First-principles data

| Formula | Symmetry | Case | Method | Result | expt. |
|---|---|---|---|---|---|
| tetragonal SnMnIn2S4 | I-42m | - | N12 | largest spin moment on one atom 4.040 μB | - |
| rhombohedral AlGaAsSb | R3m | - | LAK | volume 27.4 Å³/atom | - |
| zinc-blende gallium nitride | - | -1.6% biaxial strain in the (001) plane | WC | calculated band gap 1.59 eV | unstrained GaN (zincblende, F-43m): band gap 3.3 eV (0 K, direct) |
| tetragonal OsYGe3 | I4mm | - | r²SCAN | density of states within about 0.2 eV of the Fermi level 0.340 states/eV per atom | - |